DFT results

crystal, symmetry, system, method, result
Na2ZnSiSe4, I-4, "(100) facet, film thickness 16.6 Å", r2SCAN, calculated band gap 2.76 eV
Sc2Se2Te, Immm, "(100) facet, film thickness 5.9 Å", HSE06, ionization potential 5.11 eV